Simulation summary

vdW-DF-cx predicts that C6H12CuN2O8 [P-1] has a largest local spin magnetic moment μ_spin of 0.565 μB.
PBE+U gives SrAgFeF6 [P-31c] a largest local spin magnetic moment μ_spin of 4.430 μB.